DFT results

## a-Hf₂Si₂O₅N₂, reaction Hf-O + H2 → Hf-H + H-O of one molecule with one Hf-O bond, at one representative 2.11 Å Hf–O bond, attacked Hf coordinated by 4 O and 2 N, leaving O by 1 Si and 2 Hf at 97° and 100° to that bond
r2SCAN on r2SCAN+rVV10 geometries results
remark: not checked against measurements; a learned potential made the glass; other bonds change too; the search is unsure in glasses with a metal
E(pre-reaction complex) − E(empty glass) − E(free molecule): 0.44 eV

## amorphous GeSe2, reaction Ge-Se + HCl → Ge-Cl + H-Se of one molecule with one Ge-Se bond, at one 2.35 Å bond picked as typical, with the attacked Ge bonded to 4 Se, and the leaving Se to 2 Ge at an angle of 107° to the bond
r2SCAN+rVV10 results
remark: not checked against measurements; a learned potential made the glass
E(pre-reaction complex) − E(empty glass) − E(free molecule): 0.31 eV

## a-HfSiO₄, reaction Hf-O + CH3OH → Hf-OCH3 + H-O of one molecule with one Hf-O bond, one 2 Å bond chosen for a low-energy saddle point, first coordination shell 6 O around the attacked Hf and 1 Si + 1 Hf around the leaving O, whose bond angle is 164°
r2SCAN+rVV10 results
remark: not checked against measurements; a learned potential made the glass; other bonds change too; the search is unsure in glasses with a metal
E(pre-reaction complex) − E(empty glass) − E(free molecule): -1.06 eV

## amorphous SiOₓ with x = 1.75 (modelled as Si40O70), reaction Si-Si + HCl → Si-Cl + H-Si of one molecule with one Si-Si bond, at one 2.38 Å bond picked as typical, with the attacked Si bonded to 3 O and 1 Si, and the leaving Si to 3 O and 1 Si at angles of 107°, 108° and 118° to the bond
PBE0-D3(BJ) on r2SCAN+rVV10 geometries results
remark: not checked against measurements; the glass is a bond-switching model
E(pre-reaction complex) − E(empty glass) − E(free molecule): -0.06 eV

## a-GeO₂, reaction Ge-O + CH3OH → Ge-OCH3 + H-O of one molecule with one Ge-O bond, one bond selected for low E_TS, r = 1.75 Å, CN(attacked Ge) = 4 O, CN(leaving O) = 2 Ge, θ(Ge–O–Ge) = 113°
r2SCAN+rVV10 results
remark: not checked against measurements; a learned potential made the glass
E(pre-reaction complex) − E(empty glass) − E(free molecule): -0.81 eV

## organosilica glass (SiCOH) with equimolar CH3 and Si (model composition Si₂₂C₂₂O₃₃H₆₆), reaction Si-CH3 + CH3OH → Si-OCH3 + CH4 of one molecule with one Si-CH3 bond, for one representative 1.84 Å Si–C bond, attacked Si coordinated by 3 O and 1 C, leaving C by 3 H and 1 Si, at 110°, 111° and 112° to the breaking bond
r2SCAN on r2SCAN+rVV10 geometries results
remark: not checked against measurements; the glass is a bond-switching model
E(pre-reaction complex) − E(empty glass) − E(free molecule): 0.26 eV

## a-InGaZnO₄, reaction In-O + H2 → In-H + H-O of one molecule with one In-O bond, single 2.2 Å bond chosen for low E_TS, 5 O around the attacked In, 2 Zn and 2 In around the leaving O, whose other bonds make 103°, 104° and 105° with this one
PBE0-D3(BJ) on r2SCAN+rVV10 geometries results
remark: not checked against measurements; a learned potential made the glass; other bonds change too; the search is unsure in glasses with a metal; includes a lasting rearrangement of the glass
E(pre-reaction complex) − E(empty glass) − E(free molecule): 0.92 eV

## a-GeS₂, reaction Ge-S + NH3 → Ge-NH2 + H-S of one molecule with one Ge-S bond, one bond selected for low E_TS, r = 2.14 Å, CN(attacked Ge) = 3 S, CN(leaving S) = 2 Ge, θ(Ge–S–Ge) = 100°
PBE0-D3(BJ) on r2SCAN+rVV10 geometries results
remark: not checked against measurements; a learned potential made the glass
E(pre-reaction complex) − E(empty glass) − E(free molecule): -2.04 eV

## densified amorphous SiO2, reaction Si-O + HCl → Si-Cl + H-O of one molecule with one Si-O bond, at one 1.64 Å bond picked for a low transition state, with the attacked Si bonded to 4 O, and the leaving O to 2 Si at an angle of 133° to the bond
r2SCAN on r2SCAN+rVV10 geometries results
remark: not checked against measurements; the glass is a bond-switching model
E(pre-reaction complex) − E(empty glass) − E(free molecule): 0.32 eV

## a-SiC:H (42 at.% H, Si₄₀C₄₄H₆₀), reaction Si-C + CH3OH → Si-OCH3 + H-C of one molecule with one Si-C bond, at one Si–C bond, 1.91 Å long, picked to give a low transition state, the attacked Si bound to 1 H and 3 C and the leaving C bound to 1 H and 3 Si at 101°, 103° and 131° to the bond
r2SCAN+rVV10 results
remark: not checked against measurements; the glass is a bond-switching model
E(pre-reaction complex) − E(empty glass) − E(free molecule): 0.23 eV